Simulation summary

## ordered Mg0.25Zn0.75Te [No. 186]
PBE results
formation enthalpy: -0.55 eV/atom